DFT results

Calculations on a gain peak (mostly the antisymmetric C-H stretch of CH3 bonded to N; the higher in wavenumber of 2 such) in the infrared difference spectrum (after less before, reacting groups only, field normal to the surface, 20 cm-1 line width) of the step Si-H* + HfCp(NMe2)3 → Si-Hf(C5H5)(NMe2)2* + HNMe2 on Si(100)-(2×1), with one H on each dimer atom (1.2 nm² cell) with r2SCAN+rVV10 (remark: the product may have lower forms) yield a harmonic normal-mode frequency of 3081 cm^-1. Calculations on the band of the antisymmetric N-H stretch of hydrogen-bonded NH2 bonded to Si (one mode per cell) on amorphous Si$_3$N$_4$ surface terminated with 4.3 NH$_2$ and 4.3 NH groups per nm² (lateral cell size 1.2 nm²) with rev-vdW-DF2 (remark: such values missed their lab check in r2SCAN+rVV10; one small patch, and a learned potential made the glass) yield a harmonic normal-mode frequency of 3529 cm^-1. Calculations on the band of the O-H stretch of weakly hydrogen-bonded OH bonded to Si (the higher in wavenumber of 2 such; one mode per cell) at the reacting site before the step Hf-O-H* + ZrCl4 → Hf-O-ZrCl3* + HCl (earlier: HfCl4 binds at O-H and loses Cl as HCl, then H2O replaces the grafted group's Cl with OH, releasing HCl (three times)) on α-cristobalite SiO2(101) with 4.9 single silanols per nm² (1.6 nm² cell) with r2SCAN+rVV10 (remark: such values missed their lab check in r2SCAN+rVV10) yield a harmonic normal-mode frequency of 3747 cm^-1 and a harmonic wavenumber after deuteration (H → D) of 2729 cm^-1. With HSE06 at r2SCAN's lattice, we obtain for the silicon-oxygen pair (Si$_\text{C}$–O$_\text{i}$) in 4H-SiC (4H polytype, charge +2, C1 symmetry, local vibrational mode: the 3rd highest of 5, in a phonon gap) (remark: its lab check passed, but had no case like this) a mode frequency (harmonic) of 709 cm^-1. With ωB97X-D3(BJ), we obtain for gaseous Au(OH)⁻ (doublet, anion of: hydroxogold) an ω_1 (harmonic, 3 modes in ascending order) of 405 cm^-1, an ω_2 (harmonic, 3 modes in ascending order) of 735 cm^-1 and an ω_3 (harmonic, 3 modes in ascending order) of 3837 cm^-1. Calculations on the band of the bend of OH bonded to two Al (the highest in wavenumber of 3 such; 8 modes per cell) at the reacting site before the step O-H* + MoOCl4 → O-MoOCl3* + HCl on OH-terminated α-Al$_2$O$_3$(0001) with 15.3 bridging OH nm⁻² (lateral cell size 1.4 nm²) with rev-vdW-DF2 (remark: such values missed their lab check in r2SCAN+rVV10; less sure, as it couples to atoms that were held) yield a mean harmonic wavenumber weighted by IR intensity of 901 cm^-1. With HSE06 at r2SCAN's lattice, we obtain for C on O's site next to Zr on Hf's site in monoclinic HfO2 [P21/c] (charge +3, at a 3-fold site of O, C1 symmetry, local vibrational mode: the highest of 2) (remark: its lab check passed, but had no case like this) a mode frequency (harmonic) of 1083 cm^-1. With r2SCAN+rVV10, we obtain for the band of the Zr-F stretch of F bonded to Zr (6 modes per cell) on fluorinated monoclinic ZrO2(-111), with 18.0 F per nm² (lateral cell size 1.3 nm²) (remark: such values missed their lab check in r2SCAN+rVV10) a mean harmonic wavenumber weighted by IR intensity of 654 cm^-1. Calculations on gaseous SnClI2 (name: chlorodiiodotin) with ωB97X-D3(BJ) yield an ω_1 (harmonic, 6 modes in ascending order) of 53 cm^-1, an ω_2 (harmonic, 6 modes in ascending order) of 81 cm^-1, an ω_3 (harmonic, 6 modes in ascending order) of 90 cm^-1, an ω_4 (harmonic, 6 modes in ascending order) of 200 cm^-1, an ω_5 (harmonic, 6 modes in ascending order) of 237 cm^-1 and an ω_6 (harmonic, 6 modes in ascending order) of 373 cm^-1.